crystal & space group & system & functional & remark & result \\
\hline
HfFeGe(0 0 1) & P4/nmm, No. 129 & 6.2 Å film & HSE06 & - & electron affinity (EA) 2.98 eV \\
Nb$_3$Au$_2$ & I4/mmm, No. 139 & Ir$_\text{Au}$ center, 25% Ir & SCAN & - & density of states within about 0.4 eV of the Fermi energy 0.709 states/eV per atom \\
CoSe2 & Fd-3m & - & r2SCAN & - & density of states within about 0.4 eV of the Fermi energy 0.603 states/eV per atom \\
ZnTe & P6$_4$22, No. 181 & Pb$_\text{Zn}$ center, 1 in 12 & LDA & doubtful: it includes the strain energy of another functional's geometry & energy of substitution 0.80 eV \\